Q: What does r²SCAN give for the Sn–Be complex (Sn_{Ga}–Be_{Ga}) in As1 Ga1 (charge 0) (remark: such values missed their lab check; one k-point can split like atoms by about 0.3 eV)?
A: The initial-state As 3d binding-energy shift from the perfect crystal (one atom 1.4 Å from the defect's centre) is 0.07 eV, the initial-state As 3d binding-energy shift from the perfect crystal (mean over 2 atoms 3.0 Å from the defect's centre) is -0.27 eV, the initial-state As 3d binding-energy shift from the perfect crystal (mean over 2 atoms 3.3 Å from the defect's centre) is 0.27 eV, the initial-state As 3d binding-energy shift from the perfect crystal (one atom 4.1 Å from the defect's centre) is -0.30 eV and the initial-state As 3d binding-energy shift from the perfect crystal (one atom 4.4 Å from the defect's centre) is 0.32 eV.